Simulation summary

Crystal  Symmetry  System  Functional  Remark  Result
InGa₅AsSb₅  P3m1  uniaxial ε_[0001] = +2.4%, ε⊥ = 0  HSE06 hybrid DFT  -  calculated band gap Eg 0.4 eV
CH₄  I4̄3m  1.5 GPa  PET-MAD-S 1.6+D3(BJ) (machine-learned potential)  without LO-TO splitting  maximum zone-center phonon frequency (no LO-TO splitting) 3156 1/cm
ordered Mg₀.₅Zn₀.₅Pd  P4/mmm  P4/mmm ordering, 33% unlike pairs  r²SCAN+SOC  -  volume 15 Å³ per atom
TiNb4  I4/m  -  MACE-MPA-0 (machine-learned potential)  without LO-TO splitting  maximum zone-center phonon frequency (no LO-TO splitting) 186 1/cm
CaPb3  Pm-3m  -3% biaxial strain in the (001) plane  DFT (PBEsol)  -  volumetric mass density 9.773 g/cm3; average nearest-neighbor distance ⟨dNN⟩ 3.338 angstrom; distance from lead to the closest atom in its first coordination shell 3.338 angstrom; largest Pb–ligand distance in the first coordination shell 3.455 angstrom; out-of-plane strain ε⊥ for the (001) orientation 3.691 %
Nb₈Re  I4/mmm  12 GPa  DFT (PBEsol)  -  calculated band gap Eg 0.0 eV
WNi₂Zn₃  P4/mmm  -  DFT (PBEsol)  -  B0 186 GPa
UCoGa5  P4/mmm  -  r2SCAN meta-GGA  -  net magnetic moment μ 0.0 μ_B/atom
V5Mn4Cu  P4/mmm  -  r2SCAN meta-GGA  -  cell parameter a 2.869 angstrom; cell parameter along the c axis 14.39 angstrom; volumetric mass density 7.541 g/cm3; average nearest-neighbor distance ⟨dNN⟩ 2.470 angstrom; distance from copper to the closest atom in its first coordination shell 2.550 angstrom; largest Cu–ligand distance in the first coordination shell 2.905 angstrom
hexagonal PdTe  -  -  TASK  -  DOS near EF (about ±0.2 eV) 0.484 states/eV per atom; average band velocity magnitude at EF 6.127 10⁵ m/s
N-Nb₂O₅  -  biaxial ε∥ = -3.6%, (001) plane  DFT (PBEsol)  doubtful: the cell isn't fully relaxed  E_strain 43.36 meV per atom; ⟨σ∥⟩ (tension positive) -13.36 GPa
C₆H₁₄N₂O₁₀  P1̄  -  optB86b-vdW  -  average electron effective mass 5.07 m_0
ordered Co₃Al₀.₅Ga₀.₅  P4/mmm  biaxial ε∥ = +0.75%, (110) plane  DFT (PBEsol)  -  DOS near EF (about ±0.2 eV) 1.461 states/eV per atom; spin polarisation near the Fermi level -72.83 %; largest local spin magnetic moment μ_spin 1.557 μ_B; E_strain 0.980 meV per atom; ⟨σ∥⟩ (tension positive) 2.072 GPa
Mo₃VS₈  P6₃/mmc  -  r²SCAN+SOC  doubtful: it includes the strain energy of another functional's geometry  energy relative to the Pmm2 ordering 2.660 meV per atom
Sc₃PtAu₂  P4/mmm  -  DFT (PBEsol)  -  volume 18 Å³ per atom
Co₄CuSe₈  F4̄3m  -  PBEsol+DMFT  -  max. long-lived d moment (PM state) 0.098 μ_B; instantaneous d-shell moment (maximum over sites) 1.355 μ_B; ratio of the quasiparticle effective mass to the band mass 1.155